{"formula": "IrSn4", "sg": "I41/acd", "case": "r2SCAN structure", "xc": "HSE06 + Boltzmann transport with a constant mean free path", "remark": "not checked against measurements", "orbital magnetoresistance with the field perpendicular to the current (three-axis average, field × mean free path = 100 T nm) [%]": 5.4, "orbital magnetoresistance with the field perpendicular to the current (three-axis average, field × mean free path = 1000 T nm) [%]": 93, "three-axis-averaged longitudinal orbital magnetoresistance at Bλ = 100 T·nm [%]": 2.1, "three-axis-averaged longitudinal orbital magnetoresistance at Bλ = 1000 T·nm [%]": 27}
{"formula": "YNi2B2", "sg": "C2/c", "case": "r2SCAN structure, axes b < c < a", "xc": "r2SCAN + Boltzmann transport with a constant mean free path", "remark": "not checked against measurements", "orbital magnetoresistance with the field perpendicular to the current (three-axis average, field × mean free path = 100 T nm) [%]": 1.4, "orbital magnetoresistance with the field perpendicular to the current (three-axis average, field × mean free path = 1000 T nm) [%]": 43, "three-axis-averaged longitudinal orbital magnetoresistance at Bλ = 100 T·nm [%]": 0.66, "three-axis-averaged longitudinal orbital magnetoresistance at Bλ = 1000 T·nm [%]": 18}
{"formula": "Hf2Hg", "sg": "I4/mmm, no. 139", "case": "r2SCAN structure", "xc": "LAK + Boltzmann transport with a constant mean free path", "remark": "not checked against measurements; the lattice has imaginary phonons at 295 K in one or more functionals", "orbital magnetoresistance with the field perpendicular to the current (three-axis average, field × mean free path = 100 T nm) [%]": 0.86, "orbital magnetoresistance with the field perpendicular to the current (three-axis average, field × mean free path = 1000 T nm) [%]": 33, "three-axis-averaged longitudinal orbital magnetoresistance at Bλ = 100 T·nm [%]": 0.22, "three-axis-averaged longitudinal orbital magnetoresistance at Bλ = 1000 T·nm [%]": 7.7}
{"formula": "Lu2NiSn6", "sg": "Cmmm, no. 65", "case": "r2SCAN structure, axes a < c < b", "xc": "HSE06 + Boltzmann transport with a constant mean free path", "remark": "not checked against measurements", "orbital magnetoresistance with the field perpendicular to the current (three-axis average, field × mean free path = 100 T nm) [%]": 3.2, "orbital magnetoresistance with the field perpendicular to the current (three-axis average, field × mean free path = 1000 T nm) [%]": 79, "three-axis-averaged longitudinal orbital magnetoresistance at Bλ = 100 T·nm [%]": 1.5, "three-axis-averaged longitudinal orbital magnetoresistance at Bλ = 1000 T·nm [%]": 22}
{"formula": "NbNiAs", "sg": "Pnma, no. 62", "case": "r2SCAN structure, axes b < a < c", "xc": "PBEsol + Boltzmann transport with a constant mean free path", "remark": "not checked against measurements", "orbital magnetoresistance with the field perpendicular to the current (three-axis average, field × mean free path = 100 T nm) [%]": 7.6, "orbital magnetoresistance with the field perpendicular to the current (three-axis average, field × mean free path = 1000 T nm) [%]": 210, "three-axis-averaged longitudinal orbital magnetoresistance at Bλ = 100 T·nm [%]": 4.0, "three-axis-averaged longitudinal orbital magnetoresistance at Bλ = 1000 T·nm [%]": 45}
{"formula": "W", "sg": "Im-3m", "case": "r2SCAN structure", "xc": "r2SCAN + Boltzmann transport with a constant mean free path", "remark": "not checked against measurements", "orbital magnetoresistance with the field perpendicular to the current (three-axis average, field × mean free path = 100 T nm) [%]": 0.96, "orbital magnetoresistance with the field perpendicular to the current (three-axis average, field × mean free path = 1000 T nm) [%]": 33, "three-axis-averaged longitudinal orbital magnetoresistance at Bλ = 100 T·nm [%]": 0.049, "three-axis-averaged longitudinal orbital magnetoresistance at Bλ = 1000 T·nm [%]": 0.72}
{"formula": "CaPd2Si2", "sg": "I4/mmm, no. 139", "case": "r2SCAN structure", "xc": "PBEsol + Boltzmann transport with a constant mean free path", "remark": "not checked against measurements", "orbital magnetoresistance with the field perpendicular to the current (three-axis average, field × mean free path = 100 T nm) [%]": 1.3, "orbital magnetoresistance with the field perpendicular to the current (three-axis average, field × mean free path = 1000 T nm) [%]": 34, "three-axis-averaged longitudinal orbital magnetoresistance at Bλ = 100 T·nm [%]": 0.73, "three-axis-averaged longitudinal orbital magnetoresistance at Bλ = 1000 T·nm [%]": 19}
{"formula": "Hf5Ge3", "sg": "P6_3/mcm, no. 193", "case": "r2SCAN structure", "xc": "HSE06 + Boltzmann transport with a constant mean free path", "remark": "not checked against measurements", "orbital magnetoresistance with the field perpendicular to the current (three-axis average, field × mean free path = 100 T nm) [%]": 2.0, "orbital magnetoresistance with the field perpendicular to the current (three-axis average, field × mean free path = 1000 T nm) [%]": 41, "three-axis-averaged longitudinal orbital magnetoresistance at Bλ = 100 T·nm [%]": 0.76, "three-axis-averaged longitudinal orbital magnetoresistance at Bλ = 1000 T·nm [%]": 13}
{"formula": "TlTe", "sg": "I4/mcm", "case": "r2SCAN structure", "xc": "HSE06 + Boltzmann transport with a constant mean free path", "remark": "not checked against measurements; without dispersion, so weakly bound layers or chains may lie too far apart", "orbital magnetoresistance with the field perpendicular to the current (three-axis average, field × mean free path = 100 T nm) [%]": 3.5, "orbital magnetoresistance with the field perpendicular to the current (three-axis average, field × mean free path = 1000 T nm) [%]": 55, "three-axis-averaged longitudinal orbital magnetoresistance at Bλ = 100 T·nm [%]": 1.7, "three-axis-averaged longitudinal orbital magnetoresistance at Bλ = 1000 T·nm [%]": 15}
{"formula": "HfPtGa", "sg": "P-62c, no. 190", "case": "r2SCAN structure", "xc": "r2SCAN + spin-orbit coupling + Boltzmann transport with a constant mean free path", "remark": "not checked against measurements", "orbital magnetoresistance with the field perpendicular to the current (three-axis average, field × mean free path = 100 T nm) [%]": 2.5, "orbital magnetoresistance with the field perpendicular to the current (three-axis average, field × mean free path = 1000 T nm) [%]": 80, "three-axis-averaged longitudinal orbital magnetoresistance at Bλ = 100 T·nm [%]": 0.93, "three-axis-averaged longitudinal orbital magnetoresistance at Bλ = 1000 T·nm [%]": 21}
{"formula": "BaIn", "sg": "Cmcm, no. 63", "case": "r2SCAN structure, axes c < a < b", "xc": "HSE06 + Boltzmann transport with a constant mean free path", "remark": "not checked against measurements", "orbital magnetoresistance with the field perpendicular to the current (three-axis average, field × mean free path = 100 T nm) [%]": 3.5, "orbital magnetoresistance with the field perpendicular to the current (three-axis average, field × mean free path = 1000 T nm) [%]": 110, "three-axis-averaged longitudinal orbital magnetoresistance at Bλ = 100 T·nm [%]": 1.4, "three-axis-averaged longitudinal orbital magnetoresistance at Bλ = 1000 T·nm [%]": 18}
{"formula": "CaAuAl", "sg": "Pnma", "case": "r2SCAN structure, axes b < a < c", "xc": "PBEsol + Boltzmann transport with a constant mean free path", "remark": "not checked against measurements", "orbital magnetoresistance with the field perpendicular to the current (three-axis average, field × mean free path = 100 T nm) [%]": 2.0, "orbital magnetoresistance with the field perpendicular to the current (three-axis average, field × mean free path = 1000 T nm) [%]": 48, "three-axis-averaged longitudinal orbital magnetoresistance at Bλ = 100 T·nm [%]": 0.89, "three-axis-averaged longitudinal orbital magnetoresistance at Bλ = 1000 T·nm [%]": 18}
{"formula": "LaMg2Pd", "sg": "Cmcm, no. 63", "case": "r2SCAN structure, axes a < c < b", "xc": "PBEsol + Boltzmann transport with a constant mean free path", "remark": "not checked against measurements", "orbital magnetoresistance with the field perpendicular to the current (three-axis average, field × mean free path = 100 T nm) [%]": 4.0, "orbital magnetoresistance with the field perpendicular to the current (three-axis average, field × mean free path = 1000 T nm) [%]": 91, "three-axis-averaged longitudinal orbital magnetoresistance at Bλ = 100 T·nm [%]": 2.2, "three-axis-averaged longitudinal orbital magnetoresistance at Bλ = 1000 T·nm [%]": 33}
{"formula": "LaAu", "sg": "Cmcm, no. 63", "case": "r2SCAN structure, axes a < c < b", "xc": "LAK + Boltzmann transport with a constant mean free path", "remark": "not checked against measurements", "orbital magnetoresistance with the field perpendicular to the current (three-axis average, field × mean free path = 100 T nm) [%]": 1.7, "orbital magnetoresistance with the field perpendicular to the current (three-axis average, field × mean free path = 1000 T nm) [%]": 45, "three-axis-averaged longitudinal orbital magnetoresistance at Bλ = 100 T·nm [%]": 0.73, "three-axis-averaged longitudinal orbital magnetoresistance at Bλ = 1000 T·nm [%]": 16}
{"formula": "Ta2AlC MAX phase", "sg": "P6_3/mmc, no. 194", "case": "r2SCAN structure", "xc": "HSE06 + Boltzmann transport with a constant mean free path", "remark": "not checked against measurements", "orbital magnetoresistance with the field perpendicular to the current (three-axis average, field × mean free path = 100 T nm) [%]": 0.72, "orbital magnetoresistance with the field perpendicular to the current (three-axis average, field × mean free path = 1000 T nm) [%]": 30, "three-axis-averaged longitudinal orbital magnetoresistance at Bλ = 100 T·nm [%]": 0.41, "three-axis-averaged longitudinal orbital magnetoresistance at Bλ = 1000 T·nm [%]": 12}
{"formula": "Ca4In2N", "sg": "I4_1/amd, no. 141", "case": "r2SCAN structure", "xc": "PBEsol + Boltzmann transport with a constant mean free path", "remark": "not checked against measurements", "orbital magnetoresistance with the field perpendicular to the current (three-axis average, field × mean free path = 100 T nm) [%]": 2.8, "orbital magnetoresistance with the field perpendicular to the current (three-axis average, field × mean free path = 1000 T nm) [%]": 60, "three-axis-averaged longitudinal orbital magnetoresistance at Bλ = 100 T·nm [%]": 0.40, "three-axis-averaged longitudinal orbital magnetoresistance at Bλ = 1000 T·nm [%]": 2.8}
{"formula": "Zr5Al3C", "sg": "P63/mcm", "case": "r2SCAN structure", "xc": "r2SCAN + Boltzmann transport with a constant mean free path", "remark": "not checked against measurements", "orbital magnetoresistance with the field perpendicular to the current (three-axis average, field × mean free path = 100 T nm) [%]": 3.2, "orbital magnetoresistance with the field perpendicular to the current (three-axis average, field × mean free path = 1000 T nm) [%]": 67, "three-axis-averaged longitudinal orbital magnetoresistance at Bλ = 100 T·nm [%]": 2.0, "three-axis-averaged longitudinal orbital magnetoresistance at Bλ = 1000 T·nm [%]": 34}
{"formula": "Zr2Sb", "sg": "I4/mmm", "case": "r2SCAN structure", "xc": "LAK + Boltzmann transport with a constant mean free path", "remark": "not checked against measurements", "orbital magnetoresistance with the field perpendicular to the current (three-axis average, field × mean free path = 100 T nm) [%]": 2.2, "orbital magnetoresistance with the field perpendicular to the current (three-axis average, field × mean free path = 1000 T nm) [%]": 59, "three-axis-averaged longitudinal orbital magnetoresistance at Bλ = 100 T·nm [%]": 1.0, "three-axis-averaged longitudinal orbital magnetoresistance at Bλ = 1000 T·nm [%]": 19}
{"formula": "YRh5", "sg": "P6/mmm, no. 191", "case": "r2SCAN structure", "xc": "PBEsol + Boltzmann transport with a constant mean free path", "remark": "not checked against measurements", "orbital magnetoresistance with the field perpendicular to the current (three-axis average, field × mean free path = 100 T nm) [%]": 3.8, "orbital magnetoresistance with the field perpendicular to the current (three-axis average, field × mean free path = 1000 T nm) [%]": 65, "three-axis-averaged longitudinal orbital magnetoresistance at Bλ = 100 T·nm [%]": 1.8, "three-axis-averaged longitudinal orbital magnetoresistance at Bλ = 1000 T·nm [%]": 24}
{"formula": "SrSn4", "sg": "Cmcm, no. 63", "case": "r2SCAN structure, axes a < c < b", "xc": "r2SCAN + spin-orbit coupling + Boltzmann transport with a constant mean free path", "remark": "not checked against measurements", "orbital magnetoresistance with the field perpendicular to the current (three-axis average, field × mean free path = 100 T nm) [%]": 5.9, "orbital magnetoresistance with the field perpendicular to the current (three-axis average, field × mean free path = 1000 T nm) [%]": 130, "three-axis-averaged longitudinal orbital magnetoresistance at Bλ = 100 T·nm [%]": 2.6, "three-axis-averaged longitudinal orbital magnetoresistance at Bλ = 1000 T·nm [%]": 42}
{"formula": "LuZnSn2", "sg": "P4/nmm, no. 129", "case": "r2SCAN structure", "xc": "r2SCAN + spin-orbit coupling + Boltzmann transport with a constant mean free path", "remark": "not checked against measurements", "orbital magnetoresistance with the field perpendicular to the current (three-axis average, field × mean free path = 100 T nm) [%]": 2.7, "orbital magnetoresistance with the field perpendicular to the current (three-axis average, field × mean free path = 1000 T nm) [%]": 66, "three-axis-averaged longitudinal orbital magnetoresistance at Bλ = 100 T·nm [%]": 1.6, "three-axis-averaged longitudinal orbital magnetoresistance at Bλ = 1000 T·nm [%]": 35}
{"formula": "LaOs4Sb12", "sg": "Im-3, no. 204", "case": "r2SCAN structure", "xc": "LAK + Boltzmann transport with a constant mean free path", "remark": "not checked against measurements", "orbital magnetoresistance with the field perpendicular to the current (three-axis average, field × mean free path = 100 T nm) [%]": 3.0, "orbital magnetoresistance with the field perpendicular to the current (three-axis average, field × mean free path = 1000 T nm) [%]": 58, "three-axis-averaged longitudinal orbital magnetoresistance at Bλ = 100 T·nm [%]": 1.2, "three-axis-averaged longitudinal orbital magnetoresistance at Bλ = 1000 T·nm [%]": 18}
{"formula": "Ir4Si5", "sg": "P2_1/m, no. 11", "case": "r2SCAN structure, axes b < a < c", "xc": "r2SCAN + spin-orbit coupling + Boltzmann transport with a constant mean free path", "remark": "not checked against measurements", "orbital magnetoresistance with the field perpendicular to the current (three-axis average, field × mean free path = 100 T nm) [%]": 0.86, "orbital magnetoresistance with the field perpendicular to the current (three-axis average, field × mean free path = 1000 T nm) [%]": 31, "three-axis-averaged longitudinal orbital magnetoresistance at Bλ = 100 T·nm [%]": 0.24, "three-axis-averaged longitudinal orbital magnetoresistance at Bλ = 1000 T·nm [%]": 8.4}
{"formula": "ScCu4In", "sg": "F-43m", "case": "r2SCAN structure", "xc": "r2SCAN + spin-orbit coupling + Boltzmann transport with a constant mean free path", "remark": "not checked against measurements", "orbital magnetoresistance with the field perpendicular to the current (three-axis average, field × mean free path = 100 T nm) [%]": 3.1, "orbital magnetoresistance with the field perpendicular to the current (three-axis average, field × mean free path = 1000 T nm) [%]": 170, "three-axis-averaged longitudinal orbital magnetoresistance at Bλ = 100 T·nm [%]": 0.25, "three-axis-averaged longitudinal orbital magnetoresistance at Bλ = 1000 T·nm [%]": 3.7}
{"formula": "Y3Au2", "sg": "P4/mbm, no. 127", "case": "r2SCAN structure", "xc": "LAK + Boltzmann transport with a constant mean free path", "remark": "not checked against measurements", "orbital magnetoresistance with the field perpendicular to the current (three-axis average, field × mean free path = 100 T nm) [%]": 2.9, "orbital magnetoresistance with the field perpendicular to the current (three-axis average, field × mean free path = 1000 T nm) [%]": 56, "three-axis-averaged longitudinal orbital magnetoresistance at Bλ = 100 T·nm [%]": 1.4, "three-axis-averaged longitudinal orbital magnetoresistance at Bλ = 1000 T·nm [%]": 25}
{"formula": "Mg5Tl2", "sg": "Ibam, no. 72", "case": "r2SCAN structure, axes c < a < b", "xc": "r2SCAN + spin-orbit coupling + Boltzmann transport with a constant mean free path", "remark": "not checked against measurements", "orbital magnetoresistance with the field perpendicular to the current (three-axis average, field × mean free path = 100 T nm) [%]": 3.5, "orbital magnetoresistance with the field perpendicular to the current (three-axis average, field × mean free path = 1000 T nm) [%]": 72, "three-axis-averaged longitudinal orbital magnetoresistance at Bλ = 100 T·nm [%]": 1.3, "three-axis-averaged longitudinal orbital magnetoresistance at Bλ = 1000 T·nm [%]": 21}
{"formula": "cubic dititanium carbide", "case": "r2SCAN structure", "xc": "PBEsol + Boltzmann transport with a constant mean free path", "remark": "not checked against measurements", "orbital magnetoresistance with the field perpendicular to the current (three-axis average, field × mean free path = 100 T nm) [%]": 0.95, "orbital magnetoresistance with the field perpendicular to the current (three-axis average, field × mean free path = 1000 T nm) [%]": 32, "three-axis-averaged longitudinal orbital magnetoresistance at Bλ = 100 T·nm [%]": 0.27, "three-axis-averaged longitudinal orbital magnetoresistance at Bλ = 1000 T·nm [%]": 6.3}
{"formula": "ScCuSi", "sg": "P-62m", "case": "r2SCAN structure", "xc": "r2SCAN + Boltzmann transport with a constant mean free path", "remark": "not checked against measurements", "orbital magnetoresistance with the field perpendicular to the current (three-axis average, field × mean free path = 100 T nm) [%]": 1.6, "orbital magnetoresistance with the field perpendicular to the current (three-axis average, field × mean free path = 1000 T nm) [%]": 57, "three-axis-averaged longitudinal orbital magnetoresistance at Bλ = 100 T·nm [%]": 0.57, "three-axis-averaged longitudinal orbital magnetoresistance at Bλ = 1000 T·nm [%]": 13}
{"formula": "SrAuCd", "sg": "Pnma, no. 62", "case": "r2SCAN structure, axes b < a < c", "xc": "r2SCAN + Boltzmann transport with a constant mean free path", "remark": "not checked against measurements", "orbital magnetoresistance with the field perpendicular to the current (three-axis average, field × mean free path = 100 T nm) [%]": 2.7, "orbital magnetoresistance with the field perpendicular to the current (three-axis average, field × mean free path = 1000 T nm) [%]": 56, "three-axis-averaged longitudinal orbital magnetoresistance at Bλ = 100 T·nm [%]": 1.4, "three-axis-averaged longitudinal orbital magnetoresistance at Bλ = 1000 T·nm [%]": 21}
{"formula": "half-Heusler MgPtSb", "sg": "F-43m, no. 216", "case": "r2SCAN structure", "xc": "r2SCAN + Boltzmann transport with a constant mean free path", "remark": "not checked against measurements", "orbital magnetoresistance with the field perpendicular to the current (three-axis average, field × mean free path = 100 T nm) [%]": 0.85, "orbital magnetoresistance with the field perpendicular to the current (three-axis average, field × mean free path = 1000 T nm) [%]": 21, "three-axis-averaged longitudinal orbital magnetoresistance at Bλ = 100 T·nm [%]": 1.1, "three-axis-averaged longitudinal orbital magnetoresistance at Bλ = 1000 T·nm [%]": 20}
{"formula": "YRu2P2", "sg": "I4/mmm, no. 139", "case": "r2SCAN structure", "xc": "LAK + Boltzmann transport with a constant mean free path", "remark": "not checked against measurements", "orbital magnetoresistance with the field perpendicular to the current (three-axis average, field × mean free path = 100 T nm) [%]": 0.74, "orbital magnetoresistance with the field perpendicular to the current (three-axis average, field × mean free path = 1000 T nm) [%]": 17, "three-axis-averaged longitudinal orbital magnetoresistance at Bλ = 100 T·nm [%]": 0.42, "three-axis-averaged longitudinal orbital magnetoresistance at Bλ = 1000 T·nm [%]": 10}
{"formula": "RhBi3", "sg": "Pnma", "case": "r2SCAN structure, axes b < a < c", "xc": "r2SCAN + Boltzmann transport with a constant mean free path", "remark": "not checked against measurements; without dispersion, so weakly bound layers or chains may lie too far apart", "orbital magnetoresistance with the field perpendicular to the current (three-axis average, field × mean free path = 100 T nm) [%]": 2.2, "orbital magnetoresistance with the field perpendicular to the current (three-axis average, field × mean free path = 1000 T nm) [%]": 58, "three-axis-averaged longitudinal orbital magnetoresistance at Bλ = 100 T·nm [%]": 0.94, "three-axis-averaged longitudinal orbital magnetoresistance at Bλ = 1000 T·nm [%]": 21}